HSE06+SOC gives holes in BaPb (No. 63) a highest power factor over relaxation time (300 K) of 0.0024 ×10¹⁰ W/(m K² s).
HSE06+SOC gives electrons in YScN2 (P4/mmm) a highest power factor over relaxation time (300 K) of 9.7 ×10¹⁰ W/(m K² s), a highest power factor over relaxation time (600 K) of 27 ×10¹⁰ W/(m K² s) and a highest power factor over relaxation time (900 K) of 48 ×10¹⁰ W/(m K² s).
r2SCAN+SOC gives electrons as charge carriers in Ba2TbNbO6 (No. 87) a highest power factor over relaxation time (300 K) of 30 ×10¹⁰ W/(m K² s), a highest power factor over relaxation time (600 K) of 66 ×10¹⁰ W/(m K² s) and a highest power factor over relaxation time (900 K) of 95 ×10¹⁰ W/(m K² s).
r2SCAN+SOC predicts that holes in Mg2HgCdS4 (No. 121) has a highest power factor over relaxation time (with a coefficient of at least 100 microvolt per K, 300 K) of 15 ×10¹⁰ W/(m K² s).
r2SCAN+SOC gives holes in ordered Mg0.5Hg0.5Te (No. 160) (remark: The undoped crystal's own electrons and holes change the coefficient by 10 μV/K or more up to 10¹⁸ per cm³ at 600 K and up to 10¹⁹ at 900 K, and the second set's often at heavier doping and lower temperature too. Those values, of which some even have their sign reversed, hang on the gap, and on giving electrons and holes the same relaxation time. r2SCAN usually makes a gap too narrow. HSE06 gives these bands a gap of 0.74 eV) a highest power factor over relaxation time (with a coefficient of at least 100 microvolt per K, 300 K) of 5.4 ×10¹⁰ W/(m K² s).
r2SCAN+SOC gives holes in SnSiO3 (No. 148) a highest power factor over relaxation time (300 K) of 2.7 ×10¹⁰ W/(m K² s), a highest power factor over relaxation time (600 K) of 7.5 ×10¹⁰ W/(m K² s) and a highest power factor over relaxation time (900 K) of 13 ×10¹⁰ W/(m K² s).
HSE06+SOC gives electrons in CsCuO (Cmcm) a highest power factor over relaxation time (300 K) of 13 ×10¹⁰ W/(m K² s), a highest power factor over relaxation time (600 K) of 29 ×10¹⁰ W/(m K² s) and a highest power factor over relaxation time (900 K) of 45 ×10¹⁰ W/(m K² s).
HSE06+SOC gives holes in YScO2S (No. 99) a highest power factor over relaxation time (300 K) of 41 ×10¹⁰ W/(m K² s), a highest power factor over relaxation time (600 K) of 87 ×10¹⁰ W/(m K² s) and a highest power factor over relaxation time (900 K) of 110 ×10¹⁰ W/(m K² s).